{"formula": "diamond cubic Si", "sg": "Fd-3m", "case": "Zn on Si's site next to interstitial Cr, charge 0, spin 2, about Cs symmetry, nucleus: Si with 4 Si at 2.33 to 2.36 Å, 4.86 Å from the atom with the most spin, mean of 2 alike", "xc": "PBEsol on HSE06 geometries", "remark": "the isotropic part lacks core polarization", "isotropic hyperfine constant a(²⁹Si) [MHz]": -8.59, "axial component b of the ²⁹Si hyperfine tensor (A∥ = a + 2b) [MHz]": -0.61}
{"formula": "bare Pt(111)", "case": "ordered monolayer of the phosphonic acid C11H25O3P (R-PO(OH)2 → RPO3H* + ½ H2, R = undecyl), 4.28 molecules per nm², 2 per cell", "xc": "rev-vdW-DF2", "number of tail bonds in the gauche conformation [per cell]": 0, "average number of molecule–surface bonds [per molecule]": 2, "mean bond length between adsorbate O and surface Pt [angstrom]": 2.16}
{"formula": "amorphous In-Ga-Zn oxide (In:Ga:Zn = 4:1:1)", "case": "O vacancy with one H 3.5 Å away (charge 0; as H on metal; the missing O was bonded to 2 In, 1 Ga and 1 Zn; the metals nearest to the vacant site are Zn at 1.9 Å, In at 1.9 Å, Zn at 2.7 Å, In at 2.7 Å and In at 3.5 Å)", "xc": "LAK on r2SCAN geometries", "remark": "not checked against measurements; a learned potential made the glass; it may ionize in a larger cell; this form is never the stable one in HSE06", "In, Ga and H hyperfine-induced ESR width (SD of the full spectrum about its centre) [mT]": 153.9, "rms width of the whole ESR spectrum from In, Ga and H hyperfine coupling with the dominant nucleus omitted [mT]": 11.9, "participation ratio (PR) of the spin density as a fraction of a roughly 170-atom cell": 0.056}
{"formula": "I transfer from adsorbed SiH3I to the Si/Ti-terminated C54-TiSi2(131) surface (unit cell with a < b < c) to give SiH3* and I*", "xc": "RPBE//rev-vdW-DF2", "remark": "it probably has a faster way to split; no saddle, as the path falls straight to the products", "maximum energy along the proposed reaction path, relative to the adsorbed reactant [eV]": 0.08, "Ea,app along the proposed path (gas-phase reactant as reference) [eV]": -0.72}
{"formula": "γ-polytype InSe (R3m) where P occupies 6.25% of the Se sites, dopant density 1.1 × 10²¹ cm⁻³", "case": "bulk layered crystal, periodic neutral dopants, site beside 3 In (lower half of its layer, along z), undoped r2SCAN+rVV10 lattice, site symmetry 3m, no SOC", "xc": "r2SCAN on r2SCAN+rVV10 geometries", "remark": "the same calculation in HSE06 missed its lab check; another form is close in energy, and other methods may prefer it", "BM shift (undoped host, RBA, same hole density p) [eV]": 0.889, "rigid-band m*_opt of the dopant-free host at matched hole concentration [m0]": 0.668, "unscreened free-carrier plasma energy from rigid emptying of the undoped host's valence bands to the same hole concentration [eV]": 1.48}
{"formula": "freestanding HfO2 membrane with (110) faces and 8 cation layers, derived from the tetragonal P42/nmc polymorph", "case": "pristine surface, indexed using lattice parameters 3.6, 3.6 and 5.2 Å", "xc": "r2SCAN+rVV10", "remark": "this method missed its lab check; it may have no barrier to the lower form; only metastable", "Δd_1,2/d_bulk (cation layers counted from the higher-vacuum-level face) [%]": 3.4, "Δd_2,3/d_bulk (cation layers counted from the higher-vacuum-level face) [%]": 1.8, "Δd_3,4/d_bulk (cation layers counted from the higher-vacuum-level face) [%]": 0.9, "Δd_4,5/d_bulk (cation layers counted from the higher-vacuum-level face) [%]": 0.2, "Δd_5,6/d_bulk (cation layers counted from the higher-vacuum-level face) [%]": 1.2, "Δd_6,7/d_bulk (cation layers counted from the higher-vacuum-level face) [%]": 2.0}
{"formula": "thermal ALD of RuAl on Al/Ru-terminated RuAl(110) from [RuCl2(CO)3]2, then Al(C2H5)3", "case": "doses: 10 Pa for 2 s then 100 Pa for 10 s, with 5 s purges", "xc": "a mean-field microkinetic model on optB88-vdW//rev-vdW-DF2 (worse than guessing on published processes)", "remark": "this model missed its lab check; growth from the precursor alone may be false; the model has no sink for the precursor's carbon, so any that stays limits growth; self-limited growth, with solid C favoured", "net growth per cycle (GPC) of Al at 100 °C [atoms/nm²]": 4.1, "net growth per cycle (GPC) of Ru at 100 °C [atoms/nm²]": 4.1}
{"formula": "H2O adsorbed on Mo(321) precovered with 6.3 Br per nm²", "case": "1.11 nm² cell", "xc": "rev-vdW-DF2", "d(O_ads–Mo_surf), shortest [angstrom]": 2.30, "max. O-H bond length (adsorbate) [angstrom]": 0.99}
{"formula": "wet-etch step in which water, helped by H3PO4, breaks the Si-O bond of Si(OH)2F-OH in aqueous solution", "case": "3 extra explicit H2O, [etchant] = 1 M, associative pathway", "xc": "ωB97M-V/SMD//B3LYP-D4", "remark": "this method missed its lab check; the change with temperature is unreliable", "ΔG‡ at 80 °C (maximum rise in G from the reactants or any prior minimum) [kJ mol⁻¹]": 68.9, "per-bond log10 TST rate (rate in s⁻¹) for 1 M etchant at T = 80 °C": 2.7, "ΔG‡ at 160 °C (maximum rise in G from the reactants or any prior minimum) [kJ mol⁻¹]": 88.0, "per-bond log10 TST rate (rate in s⁻¹) for 1 M etchant at T = 160 °C": 2.3}
{"formula": "bixbyite In2O3", "sg": "Ia-3", "case": "N on O's site next to Zn on In's site, charge +2, C1 symmetry", "xc": "HSE06 at r2SCAN's lattice", "N-O bond distance at the defect site [angstrom]": 1.246}
{"formula": "•In≡P2O dangling bond with an added Cl, near the HfO2/InP(001) interface with In termination", "case": "1.0 Å from interface 2 on the InP side, bottom cation-terminated InP(001) surface in contact with HfO2", "xc": "HSE06", "remark": "one site in one model; the carrier is trapped on other atoms nearby; the site was built around H, so may be tight; a lower structure may be missing; the passivant also bonds to other atoms; not checked against measurements", "chlorine binding energy (positive when bound, relative to the free atom) for a charge-conserving reaction at q = 0 [eV]": 3.47}
{"formula": "antipolar orthorhombic (Pbca) HfO2 with Be on 3.12% of the cation sites and compensating vacancies on 1.56% of the O sites", "case": "clamped to the polar phase's (111) plane at -2% biaxial strain, in its own lowest orientation, one quasi-random Hf31BeO63 cell", "xc": "PBEsol", "remark": "not checked against measurements", "shortest pseudocubic lattice parameter [angstrom]": 4.971, "pseudocubic lattice parameter bpc, with apc ≤ bpc ≤ cpc [angstrom]": 4.997, "longest cell edge in the pseudocubic setting [angstrom]": 5.181}
{"formula": "a single Mg adatom at a B step (with a triangular microfacet) of Al(111)", "xc": "transition-state theory on r2SCAN+rVV10", "remark": "this method missed its lab check on barriers; the prefactor is assumed, and may be tenfold off; only a scale, as the barrier is under 3 kT", "exchange rate per path for step descent at 25 °C [s⁻¹]": 2.1e+11, "exchange rate per path for step descent at 100 °C [s⁻¹]": 3.4e+11, "exchange rate per path for step descent at 250 °C [s⁻¹]": 6.2e+11, "exchange rate per path for step descent at 400 °C [s⁻¹]": 8.5e+11}
{"formula": "monoclinic ZrO2", "sg": "P21/c", "case": "C(O)-Ga(Zr) complex, charge +3, at a 3-fold site of O, C1 symmetry, local vibrational mode: the highest of 3, an asymmetric O-C-O stretch", "xc": "RPBE at r2SCAN's lattice", "remark": "its lab check passed, but had no case like this", "harmonic vibrational wavenumber [cm⁻¹]": 1428}
{"formula": "amorphous oxide with a metal composition of In:Ga:Zn = 2:3:1", "case": "In atom (neighbours O at 2.01, 2.15, 2.16, 2.19, 2.35 and 2.37 Å; nearest metal In at 3.01 Å), undefected host, quenched structure no. 6", "xc": "HSE06 ΔSCF on r2SCAN geometries", "remark": "not checked against measurements; a learned potential made the glass", "In 3d core-level shift (CLS) from the mean In binding energy in the pristine film [eV]": 0.03}
{"formula": "reaction Ru(cymene)(chd)* → Ru(cyclo[C(C(CH3)2)CHCHC(CH3)CHCH])(chd)* + H* on Ru(0001) precovered with 7.5 O per nm²", "case": "1.59 nm² cell, chd: 1,3-cyclohexadiene, cymene: p-cymene", "xc": "harmonic transition-state theory on r2SCAN+rVV10//rev-vdW-DF2", "remark": "the same calculation in rev-vdW-DF2 missed its lab check on clean surfaces' barriers; includes a transfer of charge that depends on the cell, and is probably overstated; may be too fast, as any rise to the separated fragments isn't counted", "log₁₀ of the forward rate constant kf (s⁻¹) at 200 °C": 6.5, "log₁₀ of the forward rate constant kf (s⁻¹) at 300 °C": 7.6, "log₁₀ of the forward rate constant kf (s⁻¹) at 400 °C": 8.4}
{"formula": "β-Ga2O3", "case": "N(O)-Zn(Ga) complex, charge-state-specific ground-state geometry", "xc": "DD-r2SCAN", "remark": "the pair may not be bound; not checked against measurements", "Ω_rel for q = -1 with EF at the valence-band maximum [Å3]": 5.9, "V_rel (q = -1, EF = CBM) [Å3]": -1.3}
{"formula": "a-GaZnO (Ga:Zn = 1:5)", "case": "O atom (bonded to 4 Zn; 2.92 Å from the defect) at interstitial H (charge -1; as a hydroxyl; nearest metals Zn at 2.3 Å, Zn at 2.4 Å, Zn at 2.6 Å, Ga at 2.6 Å and Zn at 2.6 Å)", "xc": "LAK on r2SCAN geometries", "remark": "such values missed their lab check; a learned potential made the glass; metals trap two of the electrons, and in HSE06 such forms are almost never as stable as charge +1; includes a lasting rearrangement of the glass", "¹⁷O quadrupolar coupling constant C_Q [MHz]": -1.41}
{"formula": "the reaction HCHO* → HCO* + H* on Rh(100)", "xc": "rev-vdW-DF2", "remark": "this method missed its lab check", "energy barrier for the surface reaction from the adsorbed initial state [eV]": 0.10, "Ea,app (from the gas-phase reactant) [eV]": -1.41}
{"formula": "N1 Zr1", "sg": "Fm-3m", "case": "under uniaxial strain perpendicular to (111), in-plane lattice parameters fixed", "xc": "r2SCAN", "σ_true at 1.2% tensile strain [GPa]": 5.06, "σ_true at 3% tensile strain [GPa]": 12.3, "σ_true at 6% tensile strain [GPa]": 23.1, "σ_true at 9% tensile strain [GPa]": 32.8, "σ_true at 12% tensile strain [GPa]": 41.4, "σ_true at 15% tensile strain [GPa]": 49.0}
{"formula": "zinc-blende GaP", "sg": "F-43m", "case": "Cd(Ga)-O(P) complex, charge-state-specific ground-state geometry", "xc": "HSE06", "remark": "not checked against measurements", "formation energy change ΔE_form of the defect in charge state 0 for a -1.5% hydrostatic change in cell volume [meV]": -71, "formation energy change ΔE_form of the defect in charge state 0 for a +1.5% hydrostatic change in cell volume [meV]": 60, "ΔEf at -2% biaxial strain in the (001) plane, lowest-energy defect orientation, q = 0 [meV]": -130, "ΔEf at +2% biaxial strain in the (001) plane, lowest-energy defect orientation, q = 0 [meV]": 70, "change in defect formation energy at -1% strain under uniaxial stress along [110] for charge state 0, most favorable orientation [meV]": -38, "change in defect formation energy at +1% strain under uniaxial stress along [110] for charge state 0, most favorable orientation [meV]": 10}
{"formula": "vacancy on the Ga site near the interface of HfO2 and GaAs (110)", "case": "5.0 Å toward the GaAs interior from interface 2, at the lower (110) face of GaAs against HfO2, 4 As neighbour shell", "xc": "r2SCAN", "remark": "one site in one model; shallow levels aren't counted; the defect moves or rebonds away from this site", "stable charge state q at EF = EV (GaAs) [e]": 1, "most stable defect charge when the Fermi energy is at the bottom of the GaAs conduction band [e]": -3}
{"formula": "zinc-blende SiC", "case": "B(C)-B(Si) complex, 3C polytype, charge +1, spin 1/2, about Cs symmetry, nucleus: C with 4 Si at 1.88 to 1.90 Å, 3.09 Å from the atom with the most spin, mean of 2 alike", "xc": "HSE06", "remark": "probably depends on the cell's size", "¹³C hyperfine tensor eigenvalue with the smallest absolute value [MHz]": 1.09, "principal ¹³C hyperfine coupling constant of intermediate magnitude [MHz]": 1.20, "largest-magnitude principal value of the ¹³C hyperfine tensor [MHz]": 25.9, "core spin-polarisation contribution to the ¹³C Fermi contact term [MHz]": -9.28}
{"formula": "α-cristobalite SiO2 (101) with a trimethylsiloxy grafting density of 2.4 nm⁻² and a surface OH density of 2.4 nm⁻²", "case": "surface O atom (bonded to 2 Si, and to S of the adsorbate; 2.7 Å below the adsorbate-free surface's top heavy atom) beside adsorbed atomic S, surface coverage 0.61 nm⁻²", "xc": "r2SCAN on r2SCAN+rVV10 geometries", "remark": "one of several forms of this termination; at best metastable, as a reacted form is lower", "ground-state QTAIM charge of O [e]": -1.45, "final-state Bader charge of O, including the core-hole charge [e]": -0.89}